Relaxed structures from a DFT study of the step Br* + H* → HBr(g) (at two bonded surface atoms (Ge-Br and Ge-H)) on otherwise H-covered Si(110)

They can include metastable forms, forms that only their symmetry keeps from distorting, and reference structures, such as a clean host or a free molecule. Many lattices were held, and may come from another functional. Learned potentials proposed many of the starting structures, and made any amorphous part.

A slab (1 Br, 2 Ge, 23 H and 58 Si atoms), relaxed in r2SCAN+rVV10 with the first 24 atoms held:
84
Lattice="11.5311 0 0 0 10.8716 0 0 0 21" pbc="T T F"
H 0 0.499 4.75
H 3.844 0.499 4.75
H 7.687 0.499 4.75
H 1.922 3.578 4.75
H 5.766 3.578 4.75
H 9.609 3.578 4.75
H 0 5.934 4.75
H 3.844 5.934 4.75
H 7.687 5.934 4.75
H 1.922 9.014 4.75
H 5.766 9.014 4.75
H 9.609 9.014 4.75
Si 0 1.359 5.967
Si 3.844 1.359 5.967
Si 7.687 1.359 5.967
Si 1.922 2.718 5.967
Si 5.766 2.718 5.967
Si 9.609 2.718 5.967
Si 0 6.795 5.967
Si 3.844 6.795 5.967
Si 7.687 6.795 5.967
Si 1.922 8.154 5.967
Si 5.766 8.154 5.967
Si 9.609 8.154 5.967
Si 0.001 0.001 7.877
Si 3.845 0.001 7.879
Si 7.686 0.001 7.879
Si 1.924 4.076 7.878
Si 5.765 4.077 7.881
Si 9.606 4.076 7.877
Si -0.001 5.427 7.872
Si 3.844 5.434 7.879
Si 7.687 5.434 7.879
Si 1.922 9.514 7.876
Si 5.765 9.513 7.88
Si 9.609 9.516 7.874
Si 0 1.369 9.788
Si 3.844 1.361 9.799
Si 7.686 1.363 9.797
Si 1.923 2.721 9.799
Si 5.765 2.723 9.807
Si 9.607 2.721 9.796
Si 3.842 6.792 9.798
Si 7.69 6.794 9.795
Si 11.528 6.783 9.785
Si 1.914 8.141 9.781
Si 5.766 8.148 9.794
Si 9.614 8.148 9.782
Si 0.001 0.013 11.701
Si 1.918 4.081 11.719
Si 5.766 4.115 11.715
Si 9.606 4.076 11.718
Si 3.833 5.45 11.731
Si 11.527 5.438 11.713
Si 7.698 5.453 11.727
Si 1.903 9.504 11.688
Si 5.766 9.497 11.717
Si 9.624 9.513 11.689
Si 3.833 10.834 11.686
Si 7.693 10.85 11.696
Si 7.75 1.305 13.625
Si 11.521 1.367 13.621
Ge 5.786 2.631 13.597
Si 1.879 2.734 13.64
Si 9.611 2.71 13.629
Si 3.827 6.826 13.636
Si 7.707 6.829 13.633
Si 11.529 6.815 13.616
Si 5.766 8.143 13.638
Si 1.911 8.165 13.608
Si 9.62 8.171 13.606
Ge 3.769 1.307 13.651
H 7.729 0.444 14.843
H 11.525 0.49 14.831
H 9.598 3.57 14.849
H 11.525 5.947 14.832
H 7.766 5.973 14.85
H 5.767 9.035 14.837
H 1.896 9.051 14.811
H 9.633 9.054 14.811
H 3.797 0.419 14.906
H 1.887 3.598 14.856
H 3.775 5.968 14.852
Br 5.804 3.832 15.629

A slab (1 Br, 2 Ge, 23 H and 58 Si atoms), relaxed in rev-vdW-DF2 with the first 24 atoms held:
84
Lattice="11.5311 0 0 0 10.8716 0 0 0 21" pbc="T T F"
H 0 0.499 4.75
H 3.844 0.499 4.75
H 7.687 0.499 4.75
H 1.922 3.578 4.75
H 5.766 3.578 4.75
H 9.609 3.578 4.75
H 0 5.934 4.75
H 3.844 5.934 4.75
H 7.687 5.934 4.75
H 1.922 9.014 4.75
H 5.766 9.014 4.75
H 9.609 9.014 4.75
Si 0 1.359 5.967
Si 3.844 1.359 5.967
Si 7.687 1.359 5.967
Si 1.922 2.718 5.967
Si 5.766 2.718 5.967
Si 9.609 2.718 5.967
Si 0 6.795 5.967
Si 3.844 6.795 5.967
Si 7.687 6.795 5.967
Si 1.922 8.154 5.967
Si 5.766 8.154 5.967
Si 9.609 8.154 5.967
Si 0.001 0.004 7.89
Si 3.845 0.005 7.893
Si 7.685 0.004 7.893
Si 1.925 4.073 7.892
Si 5.765 4.074 7.895
Si 9.606 4.073 7.89
Si -0.001 5.43 7.885
Si 3.844 5.438 7.893
Si 7.687 5.437 7.892
Si 1.922 9.512 7.889
Si 5.765 9.51 7.893
Si 9.609 9.514 7.888
Si 0 1.368 9.813
Si 3.845 1.359 9.826
Si 7.686 1.362 9.823
Si 1.924 2.724 9.825
Si 5.765 2.726 9.835
Si 9.607 2.724 9.822
Si 3.843 6.79 9.824
Si 7.691 6.793 9.82
Si 11.528 6.781 9.81
Si 1.914 8.143 9.806
Si 5.767 8.15 9.819
Si 9.615 8.15 9.807
Si 0.002 0.018 11.737
Si 1.903 9.5 11.726
Si 9.626 9.51 11.726
Si 3.835 10.837 11.724
Si 7.694 10.854 11.732
Si 1.919 4.077 11.757
Si 5.768 4.116 11.755
Si 9.606 4.073 11.755
Si 11.527 5.442 11.751
Si 3.832 5.456 11.771
Si 7.7 5.46 11.766
Si 5.768 9.492 11.755
Ge 3.773 1.299 13.714
Si 7.758 1.297 13.684
Si 11.523 1.363 13.675
Ge 5.793 2.636 13.66
Si 1.88 2.74 13.696
Si 9.615 2.716 13.684
Si 3.826 6.823 13.693
Si 7.709 6.826 13.69
Si 11.528 6.81 13.671
Si 5.767 8.148 13.695
Si 1.909 8.17 13.663
Si 9.622 8.178 13.662
H 7.739 0.415 14.903
H 11.525 0.467 14.887
H 1.884 3.624 14.914
H 9.602 3.595 14.906
H 3.774 5.944 14.91
H 7.769 5.949 14.907
H 11.524 5.922 14.889
H 1.893 9.075 14.868
H 5.768 9.059 14.896
H 9.636 9.08 14.868
H 3.797 0.39 14.972
Br 5.814 3.844 15.715

A slab (1 Br, 2 Ge, 23 H and 58 Si atoms), relaxed in PBEsol with the first 24 atoms held:
84
Lattice="11.5311 0 0 0 10.8716 0 0 0 21" pbc="T T F"
H 0 0.499 4.75
H 3.844 0.499 4.75
H 7.687 0.499 4.75
H 1.922 3.578 4.75
H 5.766 3.578 4.75
H 9.609 3.578 4.75
H 0 5.934 4.75
H 3.844 5.934 4.75
H 7.687 5.934 4.75
H 1.922 9.014 4.75
H 5.766 9.014 4.75
H 9.609 9.014 4.75
Si 0 1.359 5.967
Si 3.844 1.359 5.967
Si 7.687 1.359 5.967
Si 1.922 2.718 5.967
Si 5.766 2.718 5.967
Si 9.609 2.718 5.967
Si 0 6.795 5.967
Si 3.844 6.795 5.967
Si 7.687 6.795 5.967
Si 1.922 8.154 5.967
Si 5.766 8.154 5.967
Si 9.609 8.154 5.967
Si 0.001 0.001 7.878
Si 3.845 0.002 7.88
Si 7.686 0.002 7.88
Si 1.925 4.076 7.879
Si 5.765 4.077 7.882
Si 9.606 4.076 7.878
Si -0.001 5.427 7.873
Si 3.844 5.435 7.88
Si 7.687 5.435 7.879
Si 1.922 9.514 7.877
Si 5.765 9.513 7.881
Si 9.609 9.516 7.875
Si 0 1.368 9.79
Si 3.844 1.361 9.801
Si 7.686 1.363 9.799
Si 1.923 2.721 9.801
Si 5.765 2.723 9.81
Si 9.607 2.721 9.798
Si 3.843 6.793 9.799
Si 7.69 6.795 9.796
Si 11.528 6.784 9.787
Si 1.915 8.142 9.783
Si 5.767 8.148 9.795
Si 9.615 8.148 9.784
Si 0.002 0.012 11.704
Si 1.919 4.08 11.721
Si 5.768 4.116 11.718
Si 9.607 4.076 11.72
Si 11.528 5.439 11.716
Si 3.833 5.451 11.733
Si 7.7 5.455 11.729
Si 1.905 9.503 11.693
Si 5.768 9.497 11.718
Si 9.624 9.511 11.694
Si 3.835 10.836 11.69
Si 7.694 10.852 11.699
Si 7.754 1.307 13.63
Si 11.524 1.365 13.625
Ge 5.791 2.638 13.604
Si 1.884 2.732 13.642
Si 9.616 2.712 13.632
Si 3.83 6.823 13.641
Si 7.705 6.826 13.638
Si 11.53 6.815 13.62
Si 5.767 8.144 13.638
Si 1.912 8.163 13.614
Si 9.619 8.169 13.613
Ge 3.778 1.308 13.658
H 11.526 0.479 14.845
H 11.526 5.935 14.846
H 5.767 9.045 14.848
H 1.898 9.06 14.827
H 9.633 9.063 14.827
H 3.802 0.412 14.917
H 7.733 0.435 14.858
H 1.889 3.606 14.869
H 9.601 3.581 14.863
H 3.793 5.948 14.864
H 7.748 5.951 14.861
Br 5.811 3.853 15.629
